{"compound": "cubic ZnNiRuSc", "space_group": "F4̄3m", "system": "La substituting for Sc (La_Sc), 1-in-8 replacement", "method": "mBEEF", "density of electronic states g(E) within roughly 0.4 eV on either side of the Fermi level [states/eV per atom]": 0.552}
{"compound": "tetragonal ordered W₂.₅Mo₀.₅Al", "space_group": "P4̄m2", "method": "EAM (force field)", "isotropic shear modulus μ (Hill approximation) [GPa]": 119.3, "isotropic Young's modulus in the Voigt–Reuss–Hill (VRH) scheme [GPa]": 314.0, "elastic stiffness constant C11 [GPa]": 505.3, "elastic stiffness constant C12 [GPa]": 180.0, "elastic stiffness constant C13 [GPa]": 177.7, "elastic stiffness constant C33 [GPa]": 487.5}
{"compound": "rhombohedral AuRh₂Y₄", "space_group": "R3̄m", "method": "r²SCAN", "enthalpy of formation [eV atom⁻¹]": -0.78}
{"compound": "hexagonal Al₃PdSc₃Si₂", "space_group": "P6̄2m", "method": "PET-OMAD-S (machine-learned potential)", "elastic stiffness constant C44 [GPa]": 81.26, "Poisson's ratio (Voigt–Reuss–Hill average)": 0.247, "longitudinal sound speed in the polycrystalline material [km s⁻¹]": 6.749, "transverse wave speed cT in a polycrystalline solid [km s⁻¹]": 3.912, "Debye temperature (elastic) [K]": 504.5}
{"compound": "HfZr4Se10", "space_group": "C2/m", "system": "neutral Se vacancy (site 1 of 5), 30-atom cell, from the pure elements", "method": "r2SCAN+D3(BJ)", "defect formation energy [eV]": 3.70}
{"compound": "rhombohedral Ru₃LaBa₄O₁₂", "space_group": "R3̄m", "system": "Ir substituting for Ru (Ir_Ru) (site 1 of 2), 1-in-6 replacement", "method": "r²SCAN", "remark": "not the ground state", "unit cell dimension a [Å]": 5.933, "c [Å]": 29.94, "⟨d⟩ from the doped site to its 6 NNs [Å]": 2.031, "ΔV_atom/V_atom [%]": 0.178}
{"compound": "rhombohedral RuPdF₆ (101̄0) surface", "space_group": "R3̄", "system": "film thickness 4.3 Å", "method": "GGA-PBEsol", "net spin moment [Bohr magnetons per atom]": 0.25}
{"compound": "rhombohedral AlPdSr₂", "space_group": "R3m", "system": "neutral antisite Al on the Pd sublattice (Al_Pd), calculated in a cell of 28 atoms", "method": "r²SCAN", "average outward relaxation of the first-neighbor shell around the defect [Å]": 0.075, "max. displacement of host atoms [Å]": 0.076}
{"compound": "tetragonal Sc₃Y₄", "space_group": "I4/mmm", "method": "GGA-PBEsol", "enthalpy of formation [eV atom⁻¹]": 0.06}
{"compound": "NbCrTe5", "space_group": "P21/m", "system": "(100) surface, 8.8 Å film", "method": "PET-OMat-S (machine-learned potential)", "surface energy γ [J/m2]": 0.42}
{"compound": "orthorhombic Au₂ZnRh₂Y₃", "space_group": "Ama2", "method": "GGA-PBEsol", "density of electronic states g(E) within roughly 0.4 eV on either side of the Fermi level [states/eV per atom]": 0.603, "ΔE_mix vs. P6̄2m Y₃Rh₂Au₃ and P6̄2m Y₃Rh₂Zn₃ [meV per atom]": -18.37}
{"compound": "tetragonal AcKCl₄", "space_group": "P4/mmm", "system": "neutral interstitial H atom (Hᵢ), supercell size: 24 atoms, reference: pure elements", "method": "HSE", "remark": "doubtful: it includes the strain energy of another functional's geometry", "defect formation energy [eV]": 2.28}
{"compound": "MgHgBeS3", "space_group": "P3m1", "system": "(11-20) surface, 3.9 Å film", "method": "r²SCAN", "E_vac − E_CBM [eV]": 3.31}
{"compound": "RaGa2Br6", "space_group": "R3", "system": "sheet, 2 layers", "method": "HSE06+D3(BJ)", "remark": "doubtful", "E_vac − E_CBM [eV]": 3.02}
{"compound": "monoclinic Au₂Ni₄Si₇ (001) surface", "space_group": "C2/m", "system": "film thickness 7.5 Å", "method": "rMS-RPBEl", "density of electronic states g(E) within roughly 0.2 eV on either side of the Fermi level [states/eV per atom]": 0.464}
{"compound": "rhombohedral Al₂Ta₂Ti₃C₃", "space_group": "R3m", "method": "SOGGA", "density of electronic states g(E) within roughly 0.4 eV on either side of the Fermi level [states/eV per atom]": 0.344}